DFT results

Compound, Symmetry, Case, Theory, Remark, Result
MoO7TeZn2 (101) surface, P21, "outermost layer Zn, subsurface O, from the bulk band edges", HSE06, -, EA 3.15 eV
CGeV3, Cmcm, isolated Sr impurity, r2SCAN, it replaces Ge; with a chemical potential of -0.7 eV for the replaced atom, heat of solution ΔH_sol from the pure element 4.90 eV